Computed values

At the HSE level, B2PAs in P-4m2 (+1.5% biaxial strain in the (100) plane) (remark: without LO-TO splitting) shows a highest zone-center phonon of 774 cm⁻¹.
According to GGA-PBEsol, Ge2 Hg1 Ni1 Y1 in I-4m2 (+2.25% (001) biaxial strain, out-of-plane dimension fixed) (remark: without LO-TO splitting) has a highest zone-center phonon of 259 cm⁻¹.
At the MACE-MPA-0 (machine-learned potential) level, As4 Si1 Sn1 Zn2 in I-42m (at 1.5 gigapascals) (remark: without LO-TO splitting) shows a highest zone-center phonon of 379 cm⁻¹.
According to r²SCAN, Al4PAs2Sb in P-42m (+2.4% uniaxial strain along [110]) (remark: without LO-TO splitting) has a highest zone-center phonon of 397 cm⁻¹.
According to GGA-PBEsol, B1 Ca3 N3 in P4/mmm (remark: without LO-TO splitting) has a highest zone-center phonon of 1695 cm⁻¹.
At the SevenNet-l3i5 (machine-learned potential) level, SbSO3F in P21/m (remark: without LO-TO splitting) shows a highest zone-center phonon of 946 cm⁻¹.
According to PET-OMat-S (machine-learned potential), Al3 Ge1 Ru4 in P4/mmm (remark: without LO-TO splitting) has a highest zone-center phonon of 320 cm⁻¹.
At the rigid-ion Morse (force field) level, Ca3 Ni2 O5 in Immm (remark: doubtful: it relaxed to a cell whose proportions differ from the given one's by over 8%; without LO-TO splitting) shows a highest zone-center phonon of 708 cm⁻¹.
According to Hartree-Fock, NaSbSe2 in R-3m (-0.75% biaxial strain in the (11-20) plane) (remark: without LO-TO splitting) has a highest zone-center phonon of 206 cm⁻¹.
According to GGA-PBEsol, ordered Ba0.5Ca1.5Zn in P4mm (lattice parameters set to BaSr3Zn2 values) (remark: without LO-TO splitting) has a highest zone-center phonon of 141 cm⁻¹.
According to GGA-PBEsol, Ag1 Mg1 Na1 Si1 Te4 in I-4 (remark: without LO-TO splitting) has a highest zone-center phonon of 349 cm⁻¹.
At the r²SCAN level, ordered BaGa0.5Al0.5 in R3m (ε_biax = +3% in the (0001) plane) (remark: without LO-TO splitting) shows a highest zone-center phonon of 267 cm⁻¹.
At the PET-OMAD-S (machine-learned potential) level, ordered NiGa0.5Al0.5 in P4/mmm (remark: without LO-TO splitting) shows a highest zone-center phonon of 325 cm⁻¹.
According to GGA-PBEsol, Au1 Pd2 Zn3 in P4/mmm (at 5 gigapascals) (remark: without LO-TO splitting) has a highest zone-center phonon of 221 cm⁻¹.
At the GGA-PBEsol level, La1 N4 Zr3 in Cmmm (remark: without LO-TO splitting) shows a highest zone-center phonon of 590 cm⁻¹.
At the r²SCAN level, In2Al2P3Sb in Pmm2 (remark: without LO-TO splitting) shows a highest zone-center phonon of 405 cm⁻¹.
According to PET-OMat-S (machine-learned potential), C7Ge4Si in P3m1 (remark: without LO-TO splitting) has a highest zone-center phonon of 1122 cm⁻¹.
At the GGA-PBEsol level, Ca2 Cd1 Te3 in P-3m1 (remark: without LO-TO splitting) shows a highest zone-center phonon of 219 cm⁻¹.
At the GAM level, I1 In1 O6 Sr1 in P312 (remark: without LO-TO splitting) shows a highest zone-center phonon of 680 cm⁻¹.
At the MACE-MPA-0 (machine-learned potential) level, Ag1 Al5 Ga1 in P4/mmm (remark: without LO-TO splitting) shows a highest zone-center phonon of 254 cm⁻¹.
At the r²SCAN level, K1 Li1 O2 Pd1 in C2/m (remark: without LO-TO splitting) shows a highest zone-center phonon of 580 cm⁻¹.
At the r²SCAN level, O1 Te3 Zn4 in P-43m (ε_biax = +1.5% in the (001) plane) (remark: without LO-TO splitting) shows a highest zone-center phonon of 327 cm⁻¹.
According to WC, Ag5 Al1 in P4/mmm (at 1.5 gigapascals) (remark: without LO-TO splitting) has a highest zone-center phonon of 266 cm⁻¹.
According to r²SCAN, Ag2 O2 Pb1 in C2/c (ε_biax = +1.2% in the (010) plane) (remark: without LO-TO splitting) has a highest zone-center phonon of 474 cm⁻¹.
According to PET-OMAD-S (machine-learned potential), Al1 Cu1 Mg1 in Imma (remark: without LO-TO splitting) has a highest zone-center phonon of 424 cm⁻¹.
According to HSE, Co1 In1 Si1 in P2_1/m (ε_biax = +3% in the (010) plane) (remark: without LO-TO splitting) has a highest zone-center phonon of 415 cm⁻¹.
At the GGA-PBEsol level, Cu1 Si1 Sr1 in P6_3/mmc (remark: without LO-TO splitting) shows a highest zone-center phonon of 313 cm⁻¹.
At the GGA-PBEsol level, ordered In0.5Al0.5P in P-4m2 (ε_biax = +1% in the (001) plane) (remark: without LO-TO splitting) shows a highest zone-center phonon of 407 cm⁻¹.
At the r²SCAN level, O1 Zn1 in P6_3mc (remark: without LO-TO splitting) shows a highest zone-center phonon of 563 cm⁻¹.
At the PET-OMAD-S (machine-learned potential) level, Pt1 Ti1 Zr2 in P4/mmm (lattice parameters set to Zr2TiNi values) (remark: without LO-TO splitting) shows a highest zone-center phonon of 245 cm⁻¹.
At the PET-OMAD-S+D3(BJ) (machine-learned potential) level, ordered AlSb0.25As0.75 in P2_1 (remark: without LO-TO splitting) shows a highest zone-center phonon of 352 cm⁻¹.
According to HSE, Fe1 Ni1 Zr4 in P4/mmm (remark: doubtful; without LO-TO splitting) has a highest zone-center phonon of 216 cm⁻¹.